Computed values

- AgInGeSe4 (space group I-4), temperature: 300, mass of: Ge, mass: 264.7: Boltzmann equation in r²SCAN, with Ge's mass set to 264.7 average lattice thermal conductivity at room temperature (BTE, r2SCAN) with the atomic mass of one element changed 2.44 W m⁻¹ K⁻¹, r2SCAN Boltzmann-transport lattice thermal conductivity κl along the best-conducting direction at room temperature after mass substitution on one element 2.46 W m⁻¹ K⁻¹, lowest directional κL at room temperature (r2SCAN, phonon BTE, mass of one element altered) 2.43 W m⁻¹ K⁻¹, lattice thermal conductivity anisotropy κ_max/κ_min at room temperature with one element's mass changed (BTE, r2SCAN) 1.01, isotopically pure average lattice thermal conductivity at room temperature (r2SCAN, BTE, one element's mass changed) 2.48 W m⁻¹ K⁻¹, mean fractional linewidth ⟨Γ/ω⟩ at room temperature from the phonon BTE (r2SCAN, one element assigned a different mass) 1.64 %
- wollastonite-type CaGeO3: HSE06 hybrid DFT calculated electronic band gap 5.42 eV
- Y2TiO5 (space group Pnma): r2SCAN meta-GGA bulk modulus B 151 GPa
- AgZn2GaO4 (space group I-42m): HSE06, with r²SCAN's spin-orbit correction calculated bandgap of the photodiode absorber 1.60 eV
- (101)-oriented TaFeAs surface (space group Pnma): r2SCAN meta-GGA WF 4.12 eV
- Mo7Tc (space group P4/mmm): r2SCAN meta-GGA formation energy 0.02 eV per atom
- ThB6 (space group Pm-3m): r2SCAN meta-GGA calculated density 7.11 g/cc, energy relative to competing phases -31 meV per atom, atomisation energy per atom 6.68 eV per atom, electronic density of states at the Fermi level N(EF) 0.20 per eV per atom [experimental value: density 6.99 g/cm³ (298 K), cohesive energy 6.26 eV per atom (cubic, atomization energy from thermochemical data at 298 K)]
- (0001)-oriented Ti6Ga2N surface (space group P-3m1): r2SCAN meta-GGA specific surface energy 2.00 J/m2